Crystal & Space group & System & Method & Result \\
\hline
V$_3$TaB$_4$ & Cm & - & r2SCAN & volume 9.6 Å³ per atom \\
TiErGe(100) slab & P4/nmm & thickness t = 4.0 Å & PBEsol & mean distance to the nearest neighbour 2.692 Å; distance between the film's outermost nuclei 2.253 Å; shortest distance between two atoms 2.610 Å \\
Zn$_3$YCa$_2$(110) slab & P4/mmm & thickness t = 10.1 Å & r2SCAN & surface energy 0.85 J/m² \\
CsGdS2 & R-3m & neutral Gd interstitial, 28-atom cell, from the pure elements & PET-OMat-S (machine-learned potential) & defect formation energy 2.80 eV \\